First-principles data

bare (100) face of silicon (asymmetric dimers, p(2×2) periodicity) versus noncrystalline SiO2 carrying 4.1 OH groups per square nanometre, initial uptake of AsH3 with no inhibitor, precursor at 10 Pa
functional: transition-state theory on optB88-vdW//r2SCAN+rVV10 (no better than guessing on published processes)
remark: r2SCAN+rVV10 missed its lab check on sticking probabilities; first steps on ideal surfaces, not a film's selectivity; one patch of a glass that a learned potential made; the limits are for a further step that takes 1 s or no time; the slab has a lower form; this approach missed its lab check on selectivity
lower bound for the base-10 logarithm of the ratio of uptake rates on clean, unterminated Si versus SiO2 at 400 °C: 15.3
lower bound for the base-10 logarithm of the ratio of uptake rates on clean, unterminated Si versus SiO2 at 500 °C: 11.6
lower bound for the base-10 logarithm of the ratio of uptake rates on clean, unterminated Si versus SiO2 at 600 °C: 8.8
upper bound on log10 of the ratio of the uptake rate on bare Si to that on SiO2 at 400 °C: 17.2
upper bound on log10 of the ratio of the uptake rate on bare Si to that on SiO2 at 500 °C: 16.0
upper bound on log10 of the ratio of the uptake rate on bare Si to that on SiO2 at 600 °C: 14.3